Calculated properties

LAK ΔSCF on r²SCAN geometries predicts that an In atom (with a share of the trapped electrons; neighbours O at 2.23, 2.23, 2.23 and 2.25 Å; nearest metal Zn at 2.68 Å; 2.15 Å from the defect) at an O vacancy holding one H (charge -1; as H on metal; the missing O was bonded to 2 In and 2 Zn; nearest metals Zn at 1.5 Å, In at 2.1 Å, In at 2.2 Å, Zn at 2.4 Å and In at 3.4 Å) in In-Ga-Zn oxide (amorphous, 2:1:1 metal atomic ratio) (remark: not checked against measurements; a learned potential made the glass; it may ionize in a larger cell; metals trap two of the electrons, and in HSE06 such forms are almost never as stable as charge +1; without the cell's charged background, about 0.2 eV higher per unit of positive charge) has an indium 3d core-level binding energy minus its mean value in the film without defects of -0.51 eV.
LAK ΔSCF on r²SCAN geometries predicts that an In atom (with a share of the trapped electrons; neighbours O at 2.13, 2.15, 2.19 and 2.33 Å; nearest metal Ga at 2.73 Å; 4.96 Å from the defect) at an O vacancy holding one H (charge -1; as H on metal; the missing O was bonded to 3 Ga; nearest metals Ga at 1.9 Å, Ga at 2.4 Å, Ga at 2.5 Å, Ga at 2.7 Å and Zn at 3.4 Å) in amorphous InGaZnO4 cooled from the melt at 3 K/ps (remark: not checked against measurements; a learned potential made the glass; it may ionize in a larger cell; metals trap two of the electrons, and in HSE06 such forms are almost never as stable as charge +1; without the cell's charged background, about 0.2 eV higher per unit of positive charge) has an indium 3d core-level binding energy minus its mean value in the film without defects of -0.33 eV.
HSE06 ΔSCF on r²SCAN geometries predicts that a Mg substitutional on In (Mg_In) in InP (charge -1, atom: In with 4 P at 2.53 to 2.57 Å, 4.1 Å from the defect) (remark: such values missed their lab check, which had only other elements; one k-point can split like atoms by about 0.3 eV) has an In 3d binding energy shift with respect to the pristine bulk of -0.29 eV.
r²SCAN ΔSCF gives an In atom (neighbours O at 2.08, 2.09, 2.14, 2.18 and 2.20 Å; nearest metal In at 3.16 Å; 2.32 Å from the defect) at an O vacancy (charge +2; the missing O was bonded to 4 In; nearest metals In at 2.3 Å, In at 2.5 Å, In at 2.5 Å, In at 2.6 Å and In at 3.1 Å) in non-crystalline In2O3 (remark: not checked against measurements; a learned potential made the glass; without the cell's charged background, about 0.2 eV higher per unit of positive charge) an indium 3d core-level binding energy minus its mean value in the film without defects of 0.23 eV.